DFT results

the study of adsorption in BEEF-vdW (on RPBE's structures) gives the BiRhSb(100) surface in P21/c a σ_BEEF-vdW(ΔE_ads(H)) of 0.09 eV, a Bayesian error estimate for the OOH adsorption energy (BEEF-vdW) of 0.26 eV and a σ_BEEF-vdW(ΔE_ads(H) − ΔE_ads(OOH)) of 0.24 eV.

HSE predicts that double perovskite BiYBa2O6 in Fm-3m has a calculated electronic band gap of 3.97 eV.